A surface Zn atom (bonded to 4 O; 2.5 Å below the adsorbate-free surface's top heavy atom) beside the adsorbed product of the step O-AlMe2* + H2O → O-AlMe(OH)* + CH4 (earlier: AlMe3 monomer binds at O-H and loses Me as CH4) on amorphous InGaZnO4 with 6.9 OH groups/nm² (coverage 0.86 per nm²) was studied in HSE06 ΔSCF on r²SCAN+rVV10 geometries (remark: its lab check passed, but had no case like this; one small patch, and a learned potential made the glass; the surface is metastable, as it has a lower form; the product may have lower forms), where its Zn 2p3/2 binding energy shift relative to the substrate peak equals 0.14 eV.

A C atom (in C5H9N2, which has no bond to the surface; bonded to 3 H and N; one of 2 alike) of reacted 1,3-dimethylimidazol-2-ylidene (turned into C5H9N2 (with H from the slab, with no bond to the surface)) on Ru(0001), with a full layer of H in fcc hollows (coverage 0.99 per nm²) was studied in r²SCAN+rVV10 (remark: other products may be lower), where its C-H bond length (min) equals 1.09 Å, its maximum bond distance r_max(C–H) equals 1.10 Å, its C–N bond length equals 1.45 Å and its height relative to the topmost heavy atom of the surface before adsorption equals 3.5 Å.

Within r²SCAN+rVV10, ZrCl4 on the clean, siloxane-closed (0001) surface of α-quartz SiO2 (coverage 0.70 per nm², intact) is found to have a smallest interatomic distance between non-bonded adsorbate Zr and surface O atoms of 3.57 Å and a largest Zr-Cl bond length change, adsorbed minus free molecule of 0.005 Å.

Within r²SCAN+rVV10, a free-standing (111) film of 5 cation layers cut from polar orthorhombic (Pca21) HfO2 (polar axis c, 1×2 cell, with 3 × (F⁻ added on the positive face and O replaced by F on the negative face) per 90 Å² cell) (remark: not checked against measurements) is found to have a bulk-normalized polar displacement at the slab center (component along the bulk polarization) of 122 %, a magnitude of the in-plane relative cation–anion displacement in the middle of the slab of 0.261 Å and a mid-film polar displacement δ_z (cations relative to anions, z toward the positive face) of 0.238 Å.

The H–Fe complex (H_i–Fe_i) in Si (charge +1, spin 1, about Cs symmetry) was studied in DFT-HSE06, where its total net spin on iron atoms equals 2.39 electrons, its total net spin on hydrogen atoms equals -0.09 electrons and its total net spin on silicon atoms equals -0.31 electrons.